Task: estimate the LAK on r2SCAN geometries result for an O atom (bonded to 1 Ga and 3 Zn at 1.87 to 2.17 Å) in amorphous InGaZnO₄ with a low mass density of 5.53 g cm⁻³ (defect-free, quenched sample 8) (remark: such values missed their lab check; a learned potential made the glass).
Answer: ¹⁷O quadrupole coupling C_Q (eQV_zz/h) 4.38 MHz